formula	space group	case	method	remark	result
MoSnSe3Te	No. 156	Bi substituting for Te (BiTe), 1 in 4	r2SCAN	-	electronic density of states near the Fermi level (within about 0.4 eV) 0.269 states/eV per atom
Ca2TiPt3Si4	C222	Co substituting for Pt (4-fold site), 1 in 9	BEEF-vdW	doubtful: it includes the strain energy of another functional's geometry	substitution energy E_sub 1.6 eV
InAl2BP4	Amm2	Ge substituting for B, 1 in 4	PET-MAD-S 1.6 (machine-learned potential)	-	substitution energy E_sub -1.0 eV
Hf2CSe	P63/mmc	(11-20) surface, 5.1 Å film	HSE06	doubtful	electronic density of states near the Fermi level (within about 0.2 eV) 0.441 states/eV per atom
InLiF3	-	slab cut parallel to the (001) plane, about 13 Å thick (on the ordered crystal's own axes), with Tl for the outermost In	r2SCAN	-	electronic density of states near the Fermi level (within about 0.2 eV) 0.216 states/eV per atom
Ir2ErSi2	No. 139	Rh substituting for Ir (RhIr), 10% Rh	TASK	doubtful: the cells may be in different spin or electronic states, so their differences needn't come from the stated change	electronic density of states near the Fermi level (within about 0.4 eV) 0.748 states/eV per atom; spin polarization P close to the Fermi level -65.34 %; total magnetic moment per cell 14.04 μB; max. atomic spin moment m_s 2.746 μB
γ-Y2Si2O7	-	-	HSE06	-	theoretical maximum bandgap in the neighbourhood of the Fermi energy 6.756 eV; theoretical HOMO-LUMO gap 6.756 eV
PbIn3Pd2	No. 42	-	PBEsol	-	theoretical band-gap energy 0.0 eV
(101) AlRu2Sc3 surface	No. 123	9.2 Å film	HISS	doubtful: it includes the strain energy of another functional's geometry	surface formation energy 2.2 J/m^2
(10-10) Sn2In3RhSc3 surface	No. 189	6.3 Å film	rev-vdW-DF2	-	work function 4.1 eV
(001) CrAsTe surface	No. 198	6.3 Å film	PBEsol	-	mean nearest-neighbor separation 2.498 Å; slab thickness between the outermost nuclei 4.221 Å; minimum distance between any two atoms 2.414 Å
SrSiV2O8	No. 147	-	PBEsol	without LO-TO splitting	maximum zone-center phonon frequency (no LO-TO splitting) 1013 1/cm
MoTa7	-	slab cut parallel to the (100) plane, about 9 Å thick ({110} on the underlying cubic axes)	r2SCAN	-	electronic density of states near the Fermi level (within about 0.2 eV) 1.085 states/eV per atom
(001) InHBr surface	No. 12	13.4 Å film	optB88-vdW	-	VBM depth below vacuum 5.4 eV
Ti2ZrHfAs2	No. 107	-	PBEsol	-	electronic density of states near the Fermi level (within about 0.2 eV) 0.497 states/eV per atom; polycrystalline shear modulus in the Voigt-Reuss-Hill approximation 79.08 GPa; aggregate Young's modulus Y (VRH) 202.1 GPa; elastic stiffness coefficient c11 220.6 GPa; elastic stiffness coefficient c12 134.4 GPa; elastic stiffness coefficient c13 92.20 GPa
Bi2AuAs	-	slab cut parallel to the (11-20) plane, about 10 Å thick (on the ordered crystal's own axes), with Cu for the outermost Au	HSE06	doubtful	electronic density of states near the Fermi level (within about 0.2 eV) 0.354 states/eV per atom
RbNdO2	R-3m	-	PBEsol+SOC	-	electronic density of states near the Fermi level (within about 0.2 eV) 1.174 states/eV per atom; max. atomic spin moment m_s 2.801 μB; largest magnitude of the atomic orbital moment μ_L 1.630 μB
AgAu2Y3Cd3	No. 189	-	r2SCAN	-	electronic density of states near the Fermi level (within about 0.4 eV) 0.634 states/eV per atom; polycrystalline shear modulus in the Voigt-Reuss-Hill approximation 25.60 GPa; aggregate Young's modulus Y (VRH) 69.69 GPa; elastic stiffness coefficient c11 118.1 GPa; elastic stiffness coefficient c12 64.59 GPa; elastic stiffness coefficient c13 76.33 GPa
CoTi3Zr3Se2	No. 189	-	HSE06	-	ΔH_f -0.8 eV/atom
(11-20) Sn3In3Au3Pd surface	No. 156	8.9 Å film	HISS	-	work function 4.4 eV
Cr3B2	P4/mbm	(101) surface, 5.1 Å film	LDA	doubtful	work function 4.0 eV
K2NiF4-type Ca2SiO4	-	Mn substituting for Si (MnSi), 1 in 5	r2SCAN+rVV10	-	total magnetic moment per cell 3 μB; max. atomic spin moment m_s 2.363 μB
RbNaPb2SbAs	Cm	-	PBEsol	-	B_0 22 GPa
Chevrel-phase Mo6NaSe8	-	neutral Mo vacancy (VMo), 30-atom cell	r2SCAN	-	electronic density of states near the Fermi level (within about 0.4 eV) 0.465 states/eV per atom